compound & symmetry & expt. & theory & bulk modulus [GPa] \\
\hline
cubic As3GeMg12N4 & Im-3m & - & r²SCAN & 93 \\
cubic In6IrLi5Pd4 & F-43m & - & r2SCAN+rVV10 & 95 \\
orthorhombic FeMoSi & Pnma & - & r2SCAN+rVV10 & 211 \\
tetragonal CsGe4Nb16Te16 & P4/m & - & r2SCAN+rVV10 & 27 \\
rhombohedral FGe2S3 & R3 & - & r2SCAN+rVV10 & 28 \\
monoclinic Se4TaW & P2/m & - & r2SCAN+D4 & 40 \\
tetragonal InTa8Te & P42/m & - & r2SCAN+rVV10 & 193 \\
tetragonal Nb8PbSe7Ta8 & P4mm & - & r2SCAN+rVV10 & 85 \\
RhAuSn3 & R3m & - & r²SCAN & 92 \\
orthorhombic Ni2Tm2Zr & Pnnm & - & r²SCAN & 77 \\
triclinic B2BaNa4O30Si10Ti2 & P-1 & - & r2SCAN+rVV10 & 84 \\
BeTe & P63mc & BeTe (F-43m): bulk modulus 66.8 GPa & r²SCAN & 59 \\